DFT results

HSE predicts that the (1 1 0) zinc-blende AlSb surface (slab thickness = 17.6 Å) has an electron affinity of 3.92 eV. When it is measured, the electron affinity is 3.65 eV (single crystal, (110) face, photoelectric threshold minus gap).
PBEsol+D3(BJ) predicts that a 2D sheet of As1 Ge1 Se1 (Pnna) (3-layer) has an electron affinity of 4.04 eV.
HSE06@PBE predicts that a 2D sheet of Bi1 Cd1 Cl1 O2 (P2<sub>1</sub>/m) (2-layer) has an electron affinity of 3.86 eV.
r2SCAN+rVV10 gives a 2D sheet of Sb2 Te3 (R-3m) (2-layer) an electron affinity of 4.23 eV.
r²SCAN gives the (0 1 0) ordered Ga<sub>0.5</sub>Al<sub>0.5</sub>N surface (Cm) (slab thickness = 4.8 Å) an electron affinity of 3.73 eV.
GGA-PBE predicts that a 2D sheet of ordered PbPtS<sub>1.5</sub>Se<sub>2.5</sub> (remark: doubtful) has an electron affinity of 5.14 eV.
DFT-LDA predicts that the (11-20) wurtzite InSb surface (slab thickness = 9.4 Å) has an electron affinity of 3.94 eV. When InSb (zincblende, F-43m) is measured, the electron affinity is 4.72 eV (300 K).
HSE06@PBE predicts that a 2D sheet of Cd1 Mo1 O6 Te1 (P-42<sub>1</sub>m) (1L) has an electron affinity of 4.33 eV.
GGA-PBEsol gives the (0 0 1) rutile HfO<sub>2</sub> surface (P4<sub>2</sub>/mnm) (slab thickness = 6.4 Å) an electron affinity of 2.31 eV. Measurements on HfO2 (phase not stated) find an electron affinity of 2.7 eV.
HSE gives a 2D sheet of Bi1 Sb2 Sc1 Te6 (Cm) (2-layer) (remark: doubtful) an electron affinity of 4.97 eV.
GGA-PBEsol gives the (11-20) Al3 As1 N1 P1 surface (P3m1) (slab thickness = 7.3 Å) an electron affinity of 4.07 eV.
HSE06@PBE gives the (1 0 0) Bi1 Sb1 Se3 surface (Pnma) (slab thickness = 17.4 Å) an electron affinity of 4.23 eV.